| compound | space group | method | remark | top optical phonon [cm-1] |
|---|---|---|---|---|
| CdHg2Zn2Te5 | R3m | PBEsol | without LO-TO splitting | 182 |
| C15 LaNi2 | Fd-3m | r2SCAN | without LO-TO splitting | 214 |